DFT results

magnesium zinc oxide Mg2ZnO3 (#71), temperature: 300, mass of: Zn, mass: 24.3 by Boltzmann equation in PET-MAD, on a structure that the potential relaxed and DFT didn't, with Zn's mass set to 24.3 → average lattice thermal conductivity at room temperature from the Boltzmann transport equation (machine-learned potential, mass of one element changed) 27.25 W/(m K), phonon thermal conductivity κph in the best heat-conducting direction at room temperature with the mass of one atomic species altered (Boltzmann transport, machine learning interatomic potential) 29.39 W/(m K), phonon thermal conductivity κph in the lowest-κ direction at room temperature, from the Boltzmann equation with an ML potential and a modified mass for one element 25.89 W/(m K), ratio of maximum to minimum directional lattice thermal conductivity at room temperature from the Boltzmann transport equation with a machine learning potential and a modified atomic mass for one element 1.13, mean lattice thermal conductivity κl at room temperature from Boltzmann transport using an ML potential, with all elements monoisotopic and one assigned a different mass 28.58 W/(m K), mean relative phonon linewidth at room temperature (BTE, machine-learning potential, one element's mass changed) 1.40 %
zircon-type YAsO4 (#141) by r²SCAN → mean linear thermal expansion coefficient at room temperature within the full quasi-harmonic approximation (r2SCAN) 3.9 ppm/°C, r²SCAN fraction of the positive part of CTE(300 K) compensated by modes with γi < 0 17 %
lanthanum tin sulfide La2SnS5 (#55) by r²SCAN → atomic volume 22.8 A^3/atom
SrTi2SnO6 (R32) by r²SCAN → atomic volume 11.9 A^3/atom
calcium scandium oxide CaSc3O5 (#63) by r²SCAN → net spin moment 0.00 μ_B/atom
barium holmium nickel oxide BaHo2NiO5 (#71) by r²SCAN → crystallographic density Dx 8.34 g/cm^3, formation energy with respect to competing phases 7 meV atom⁻¹
Li24B3As3(PO4)8 (#150) by r2SCAN+rVV10 → atomic volume 10.9 A^3/atom
GaCr(BO3)2 (R-3) by r²SCAN → maximum magnetic moment on an individual atom 2.46 Bohr magnetons, saturation magnetisation μ_0M_s 0.41 T, energy change from FM to the most stable non-FM ordering 1 meV per magnetic atom